First-principles data

Task: estimate the r²SCAN molecular dynamics result for one impact of a neutral 6.8 eV Xe atom on bare Pt(111) surface (incident at 30° from the normal, on a line that passes 1.38 Å from Pt at the top and 1.12 Å from Pt at the top, slab at 0 K, depths below the host's highest atom, negative above it) (remark: one trajectory, not a mean).
Answer: depth of the projectile (at 123.2 fs) -1.83 Å, depth of the projectile (at 153.2 fs) -2.07 Å, depth of the projectile (at 212.2 fs) -2.89 Å, depth of the projectile (at 241.1 fs) -3.33 Å, depth of the projectile (at 270.2 fs) -3.76 Å and depth of the projectile (at 328.8 fs) -4.61 Å

Task: estimate the r²SCAN molecular dynamics result for one impact of a neutral 50 eV Ar atom on Si(100)-(2×1), with one F on each dimer atom (incident along the normal, on a line that passes 1.31 Å from Si 2.5 Å below the top and 0.63 Å from Si 3.9 Å below the top, slab at 0 K, depths below the host's highest atom, negative above it) (remark: one trajectory, not a mean).
Answer: depth of the projectile (at 26.2 fs) -0.09 Å, depth of the projectile (at 30.5 fs) 0.56 Å, depth of the projectile (at 48 fs) 2.67 Å, depth of the projectile (at 56 fs) 2.97 Å, depth of the projectile (at 221 fs) 3.96 Å and depth of the projectile (at 326 fs) 2.26 Å

Task: estimate the r²SCAN molecular dynamics result for one impact of a neutral 15 eV Ar atom on bare W(110) surface (incident along the normal, aimed at a point 0.1 Å from the middle of the widest gap between the top atoms, on a line that passes 1.57 Å from W at the top and 1.73 Å from W at the top, slab at 0 K, depths below the host's highest atom, negative above it) (remark: one trajectory, not a mean).
Answer: depth of the projectile (at 52.1 fs) -0.80 Å, depth of the projectile (at 70.2 fs) -1.43 Å, depth of the projectile (at 82.6 fs) -2.09 Å, depth of the projectile (at 94.1 fs) -2.74 Å and depth of the projectile (at 105.5 fs) -3.39 Å

Q: What does r²SCAN molecular dynamics give for one impact of a neutral 25 eV H atom on bare m-HfO$_{2}$($\bar{1}$11) surface (incident along the normal, on a line that passes 0.80 Å from O 1.2 Å below the top and 1.59 Å from Hf 1.2 Å below the top, slab at 0 K, at the moment of the greatest force on the projectile) (remark: the slab is thin for this impact; one trajectory, not a mean)?
A: The depth of the projectile (below the host's highest atom, negative above it) is 8.15 Å.

Task: estimate the r²SCAN molecular dynamics result for one impact of a neutral 14 eV Ar atom on (0001) face of graphite (incident at 45° from the normal, on a line that passes 1.90 Å from C at the top and 1.47 Å from C at the top, slab at 0 K, depths below the host's highest atom, negative above it) (remark: one trajectory, not a mean).
Answer: depth of the projectile (at 1.3 fs) -3.38 Å, depth of the projectile (at 9.2 fs) -2.92 Å, depth of the projectile (at 17.2 fs) -2.47 Å, depth of the projectile (at 25.5 fs) -2.04 Å, depth of the projectile (at 34.8 fs) -1.71 Å and depth of the projectile (at 39.1 fs) -1.63 Å